DFT results

[r2SCAN meta-GGA] CdScCsBr6 (11-20) [P312], d_slab = 10.5 Å: electron affinity = 3.79 eV
[r2SCAN meta-GGA] MoWS3Se, neutral S-site vacancy (site 3 of 3) in a sheet, 36-atom host supercell (remark: doubtful): electron affinity = 4.77 eV